Computed values

1. C5H13NO (space group P21/c): r2SCAN+rVV10 electron mass (at 5° from c) 1.6 m_e, electron mass (along b) 2.3 m_e, electron mass (at 5° from the normal to the bc plane) 24 m_e
2. Ta₂SrTl₂O₇ (space group C2/m): r2SCAN+rVV10 electron mass (along a) 0.32 m_e, electron mass (along b) 0.32 m_e
3. BaN₂H₄ (space group I4₁/amd): r2SCAN electron mass (in the ab plane) 0.51 m_e, electron mass (along c) 0.47 m_e
4. VCuKCl₆ (space group C2): r2SCAN+U+rVV10 electron mass (at 8° from [101]) 5.8 m_e, electron mass (along b) 8.5 m_e, electron mass (at 9° from [10−1]) 20 m_e
5. GaScCa (space group Pnma): r2SCAN electron mass (along b) 0.20 m_e, electron mass (along a) 0.54 m_e, electron mass (along c) 0.62 m_e
6. NpLi₈S₆ (space group R3̄): r2SCAN electron mass (in the ab plane) 8.7 m_e, electron mass (along c) 3.1 m_e
7. Sr3Cu2O4F2 (space group I4/mmm): r2SCAN electron mass (in the ab plane) 0.63 m_e
8. PuLiRbBr₅ (space group C2/c): r2SCAN+rVV10 electron mass (at 2° from c) 10 m_e
9. CoNiCl₄ (space group P2/m): r2SCAN+U+rVV10 electron mass (along a) 6.3 m_e, electron mass (along b) 8.8 m_e
10. Zn₄B₂S₆O₂₅ (space group P3̄): r2SCAN electron mass (in the ab plane) 0.65 m_e, electron mass (along c) 0.53 m_e
11. Fr3(B12H12)Cl (space group R-3m): r2SCAN electron mass (in the ab plane) 0.40 m_e, electron mass (along c) 0.46 m_e
12. DyCo(CN)₆·4H₂O (space group Cmcm): r2SCAN+rVV10 electron mass (along c) 15 m_e, electron mass (along b) 22 m_e, electron mass (along a) 36 m_e
13. Li₂NaICl₆ (space group P1): r2SCAN+rVV10 electron mass (at 4° from [1−11]) 1.3 m_e, electron mass (at 12° from [110]) 2.5 m_e, electron mass (at 26° from the normal to the ab plane) 17 m_e
14. CdErRbBr₆ (space group P3̄1c): r2SCAN+rVV10 electron mass (in the ab plane) 0.60 m_e, electron mass (along c) 3.6 m_e
15. Sr₆IrC₂N₇ (space group P2₁2₁2): r2SCAN electron mass (along a) 5.3 m_e, electron mass (along c) 11 m_e, electron mass (along b) 13 m_e
16. LiVTe3O12 (space group P2): r2SCAN electron mass (normal to the ab plane) 1.2 m_e, electron mass (along b) 3.1 m_e, electron mass (along a) 3.1 m_e